Simulation summary

According to r²SCAN, hexagonal MgCo$_{6}$Si$_{6}$ (No. 191) has a formation energy per atom of -0.35 eV atom⁻¹.
At the PBE0 level, 4H-silicon shows a calculated E$_{g}$^dir of 2.695 eV. Experiment gives Si (phase not stated) a smallest direct gap of 3.4 eV (4.2 K, at the Γ point).
At the GGA-PBE level, hexagonal NiTe (nickel(II) telluride) (No. 194) (lattice fixed to that of TiTe) shows a total magnetic moment per atom of 0.00 μB/atom.
According to GGA-PBE, monoclinic LiAg$_{3}$Rh$_{2}$O$_{6}$ (No. 12) (uniaxially strained by +1.5% along [001]) (remark: doubtful: the smearing may have much effect on the result) has a total magnetic moment per atom of 0.16 μB/atom.
According to GGA-PBE, orthorhombic Fe$_{3}$Co$_{2}$Ni (No. 65) (under biaxial strain of +3% in the (001) plane) has a d$_{max}$ from Ni to its first coordination shell of 2.865 Å and a perpendicular strain ε$_{⊥}$ along the (001) normal of -5.197 %.
According to DFT-LDA, orthorhombic BaZnOS (barium zinc oxysulfide) (No. 63) (uniaxially strained by -2% along [100]) has a strain energy per atom of 2.697 meV/atom and a stress along the uniaxial loading direction (positive for tension) of -2.349 GPa.
According to GGA-PBEsol, rhombohedral InGaPSb (No. 160) (under biaxial strain of -0.75% in the (0001) plane) (remark: without LO-TO splitting) has a maximum zone-center phonon frequency (no LO-TO splitting) of 332 1/cm.
At the GGA-PBEsol level, rhombohedral InGa$_{2}$AlSe$_{6}$ (No. 146) (under biaxial strain of -0.8% in the (0001) plane) shows a perpendicular strain ε$_{⊥}$ along the (0001) normal of 0.622 %.